Simulation summary

rev-vdW-DF2 run on MoF6* on Zn-precovered Mo(110), 14.3 Zn nm⁻², 1.12 nm² cell finished: adsorbate net charge from Bader charge analysis = -1.17 e, change in surface work function after adsorption = 1.16 eV, upper end of the adsorbate's harmonic vibrational spectrum = 666 1/cm
rev-vdW-DF2 run on CH3CH(CH3)CH2C(CH3)CH3 adsorbed on Ru(0001) finished: adsorbate net charge from Bader charge analysis = -0.20 e, work function shift on adsorption at 1 adsorbate per 1.02 nm² = -0.97 eV, upper end of the adsorbate's harmonic vibrational spectrum = 3045 1/cm